Task: estimate the r2SCAN+SOC result for a (100) film of Pb2 Pd1 (ca. 14 Å thick, outermost lead exchanged for tin).
Answer: computed band gap 0.00 eV

Q: What does HISS give for Ti$_\text{Zr}$ (next to 6 S) in a sheet of Hf3 S8 Te2 Zr2 (substituted fraction x = 1/4)?
A: The computed widest gap near the Fermi level is 0.496 eV and the computed gap between filled and empty levels is 0.496 eV.

Q: What does rev-vdW-DF2 give for AgC4N3 [Cm] (remark: doubtful: it relaxed to a cell whose proportions differ from the given one's by over 8%)?
A: The computed widest gap near the Fermi level is 3.353 eV and the computed gap between filled and empty levels is 3.353 eV.

Task: estimate the WC result for Bi$_\text{Te}$ (site 1 of 2) in In2 Li2 S1 Te3 [#5] (substituted fraction x = 1/12) (remark: doubtful).
Answer: computed widest gap near the Fermi level 0.705 eV

Q: What does GAM give for the (11-20) surface of Ba4 Cu1 Ir1 Zn2 [#187] (4.4-Å-thick slab) (remark: doubtful)?
A: The density of states within about 0.2 eV of the Fermi level is 0.904 states/eV per atom.

Task: estimate the HISS result for the (101) surface of In1 Nb5 [#123] (9.6-Å-thick slab).
Answer: computed band gap 0.00 eV

Task: estimate the PBEsol result for a (100) film of Nb1 Rh5 (ca. 8 Å thick, outermost niobium exchanged for molybdenum).
Answer: density of states within about 0.2 eV of the Fermi level 1.361 states/eV per atom

Q: What does r2SCAN+SOC give for the (11-20) surface of Sc2 Zn2 Zr3 [#160] (4.8-Å-thick slab) (remark: doubtful: the average over energy may be far from the value at the Fermi level itself, and can even change the other way)?
A: The density of states within about 0.2 eV of the Fermi level is 1.217 states/eV per atom.

Task: estimate the HSE06 result for Pb$_\text{In}$ (site 3 of 5) in In5 N3 P2 [#8] (substituted fraction x = 1/15).
Answer: density of states within about 0.4 eV of the Fermi level 0.084 states/eV per atom

Task: estimate the r2SCAN result for Cd substituting for Pd in RhPdGa [I4mm] (1 in 9).
Answer: substitution energy 0.41 eV

Q: What does HSEsol give for the (11-20) surface of Cr1 Cs1 Te2 [#166] (6.2-Å-thick slab) (remark: doubtful)?
A: The work function is 3.54 eV.

Task: estimate the HSE06 result for Cd3Zn2SSe4 [Cm].
Answer: computed widest gap near the Fermi level 1.663 eV and computed gap between filled and empty levels 1.663 eV

Task: estimate the TPSS result for Co1 F16 Mg4 Ni1 Zn2 [#2].
Answer: computed band gap 1.54 eV

Q: What does PET-MAD-S 1.6 (machine-learned potential) give for neutral v$_\text{Hf}$ in Hf2 Nb1 S10 Zr2 [#164] (relative to the pure elements, supercell of 45 atoms) (remark: doubtful: it includes the strain energy of another functional's geometry)?
A: The formation energy is 7.58 eV.

Q: What does PBEsol give for the (001) surface of Zr2Ti2N3 [C2/m] (15.3 Å film)?
A: The density of states within about 0.2 eV of the Fermi level is 0.624 states/eV per atom.

Q: What does WC give for the (11-20) surface of Ag1 Ge2 La2 Pd1 [#187] (11.0-Å-thick slab)?
A: The work function is 3.60 eV.